compound & space group & system & theory & remark & net spin moment of the cell [μB] & largest spin moment on one atom [μB] \\
\hline
Rb2CuAuCl6 & I4/mmm & V_Au⁰ center, 40-site supercell & ωB97X & - & 1 & 0.593 \\
GaCl & C2/m & neutral Cl-on-Ga antisite, 32-atom cell & rVV10 & doubtful & 0.499 & 0.060 \\
cooperite (PtS) & - & Rh_Pt center, sublattice concentration 1/16 & mBEEF & - & 1 & 0.696 \\
CdZn6Se3Te4 & Cm & Bi_Te center (site 2 of 4), sublattice concentration 1/12 & mBEEF & doubtful: the moment doesn't fit the electron count, so bands are partly filled on this k-mesh & 0.556 & 0.126 \\
Sr2LaSbO6 & P21/c & neutral Sr vacancy, 40-atom cell & DFT-PBEsol & - & 2 & 0.160 \\
rock-salt GaN & Fm-3m & Mo substituting for Ga, 1 in 27 & DFT-PBEsol & doubtful: the moment doesn't fit the electron count, so bands are partly filled on this k-mesh & 2.556 & 1.505 \\
GeS2 & Pc & B_Ge center (site 5 of 6), sublattice concentration 1/12 & DFT-r2SCAN & - & 1 & 0.209 \\
Ba5Nb4O15 & P-3m1 & P substituting for O (site 3 of 3), 1 in 15 & DFT-r2SCAN & doubtful: the moment doesn't fit the electron count, so bands are partly filled on this k-mesh & 0.502 & 0.181 \\